Calculations on AgCu2TaTe4 (P-42m) with DFT-HSE06 yield a calculated minimum direct band gap of 2.28 eV.
With r²SCAN+U, we obtain for BaCu2O4 (Fmmm) a magnetization M of 0.0 μ_B/atom.
Calculations on BaCoNi3O8 (R-3m) with r²SCAN+U yield a formation enthalpy of -1.3 eV per atom.
Calculations on Cd7InP16 (P1) (non-spin-polarized) with r²SCANh yield a volumetric mass density of 4.13 g/cm3.
Calculations on the (111) surface of Sr2MnCu2N (Cmmm) with DFT-r2SCAN yield a work function φ of 2.9 eV.
With G0W0 with spin-orbit coupling, we obtain for Lu14O47Si14 (C2/m) a calculated E_g of 6.3 eV.
With DFT-r2SCAN, we obtain for the (010) Ca2O6PbZr surface (P21/c) a surface energy per unit area of 1.2 J/m^2.
Calculations on the (001) MoNaSSe surface (P-1) with r²SCAN+rVV10 (remark: may be polar) yield a surface energy per unit area of 0.8 J/m^2.
Calculations on BiCsMg (Pnma) with r²SCAN+rVV10 yield a G-modulus of 18 GPa and a Young's modulus of elasticity of 45 GPa.
Calculations on Bi8CsW44Zr8 (P4/mmm) with r²SCAN+rVV10 yield a formation enthalpy of 0.0 eV per atom.
With DFT-HSE06, we obtain for K4Hg2PoSe (I41/amd) a calculated E_g of 2.1 eV.
With DFT-r2SCAN, we obtain for a neutral O vacancy in CsAlO(TeO3) (Cmc21) (O-rich) a defect formation enthalpy ΔH_f of 2.6 eV.
With DFT-HSE06, we obtain for Mg8Mo16O55Te (P1) a mean atomic volume of 16 Å^3/atom.
Calculations on rock salt stannous sulfide with r²SCAN+rVV10 yield a volumetric mass density of 5.19 g/cm3, an energy of cohesion of 3.70 eV per atom and a density of states at the Fermi level of 0.01 per eV per atom. In the lab, SnS (Pnma) shows a density of 5.08 g/cm³ (288 to 298 K) and a cohesive energy of 682 kJ/mol (heats of formation).
With DFT-r2SCAN, we obtain for TlCoFe2Te3 (P21/m) a maximum local magnetic moment of 2.87 μB, a magnetization of 0.50 T, an unsigned degree of spin polarisation at E_F of 66 % and a ferromagnetic stabilization energy relative to the lowest competing magnetic order of 10 meV per magnetic atom.
With DFT-r2SCAN, we obtain for the (11-2) HfMgS6Y2 surface (P21/c) a surface energy per unit area of 0.7 J/m^2.